First-principles data

crystal, system, functional, remark, ΔE relative to the polar Pca2_1 film [meV per formula unit]
P42/nmc-phase HfO₂ (tetragonal), "epitaxially strained to the (001) plane of the polar phase at -2% biaxial strain, in its own lowest-energy orientation", r2SCAN, the same calculation in r2SCAN+rVV10 missed its lab check, 77.1